interstitial H near the interface of SiO2 on Si(001) under 1.5% biaxial compression, within amorphous SiO2, 5.7 Å off interface 1, attached to 1 O in charge state q = +1, to 1 Si in charge state q = -1 by HSE (remark: one site in one model) → net spin moment (charge state 0) 1 μB, intrinsic atomic orbital (IAO) charge of the H atom (charge state 0) 0.01 e, largest Hirshfeld spin of one atom, on H (charge state 0) 0.76 μB
missing O atom near the interface of amorphous Al2O3 with amorphous InGaZn4O7, layer: amorphous InGaZn4O7, distance from interface 2: 1.4 Å, bonded atoms: 2 In + 2 Zn by HSE (remark: one site in one model) → net spin moment (charge state 0) 0.00 μB, shortest distance across the vacancy, Zn-Zn (charge state 0) 2.51 Å